First-principles data

[r²SCAN+rVV10] amorphous Sn58Ga22Al20 oxide (remark: a learned potential made the glass; this method failed its lab check; its conductivities tend to be low): AF thermal conductivity at 300 K = 0.848 W/m·K, thermal diffusivity at 300 K = 0.339 mm²/s
[r²SCAN+rVV10] Se95As5 glass (remark: a learned potential made the glass): specific mass = 4.21 g cm⁻³
[r²SCAN with HSE06's shift] Ge36Te34As30 glass (remark: a learned potential made the glass): RI at 1550 nm = 4.590
[r²SCAN+rVV10] Se50Sb20Ag15As15 glass (remark: a learned potential made the glass; this method failed its lab check; its conductivities tend to be low): AF thermal conductivity at 300 K = 0.175 W/m·K, thermal diffusivity at 300 K = 0.119 mm²/s
[r²SCAN+rVV10] ZnO-In2O3-SnO2-Ga2O3 glass (30.3 mol% SnO2, 17 mol% In2O3 and 4.2 mol% Ga2O3, balance ZnO) (remark: a learned potential made the glass): minimum thermal conductivity κ_min at 300 K from the Cahill model = 0.91 W/m·K, Cahill–Pohl κ_min in the high-temperature limit = 1.0 W/m·K, compressional wave velocity = 4.99 km/s, transverse speed of sound = 2.50 km/s
[r²SCAN+rVV10] Se50Sb36As14 glass (remark: a learned potential made the glass): average Born effective charge of As = 0.26 e, average Born effective charge of Sb = 2.81 e, average Born effective charge of Se = -2.08 e
[HSE] La0.4O0.6 glass, Be-on-La substitution (Be_{La}) (remark: this method failed its lab check; a learned potential made the glass): SD of the (0/-1) level above E_V over sites = 0.28 eV
[r²SCAN+rVV10] amorphous Si75Zr25 oxynitride with 56% N (remark: a learned potential made the glass): gravimetric density = 3.528 g cm⁻³, modulus of elasticity = 150.445 GPa, average cation coordination number = 4.433, mean bond length = 1.851 Å, energy of formation from the elements = -1.989 eV atom⁻¹
[r²SCAN+rVV10] S85As15 glass (remark: a learned potential made the glass): high-frequency dielectric constant = 5.03, static dielectric constant κ = 5.93
[r²SCAN with HSE06's shift] amorphous Si53N26H13O8 at 2.185 g/cm³ (remark: a learned potential made the glass; this method failed a lab check: refractive index): RI at 633 nm = 2.677
[r²SCAN] amorphous Zr67Si33 oxide (remark: a learned potential made the glass): dielectric constant κ (static) = 14.827
[r²SCAN+rVV10] Se41As33Sb26 glass (remark: a learned potential made the glass): gravimetric density = 5.054 g cm⁻³, modulus of elasticity = 19.617 GPa, mean coordination = 2.650, mean bond length = 2.582 Å, energy of formation from the elements = -0.053 eV atom⁻¹